Calculated properties

DFT (r2SCAN) gives Si at the Σ5 (001) twist grain boundary in fcc Rh (1 solute atom per 0.72 nm²) (remark: not checked against measurements) a free-surface segregation energy from a substitutional site in bulk Rh (negative if bound) (solute left where the cleavage finds it) of -0.53 eV.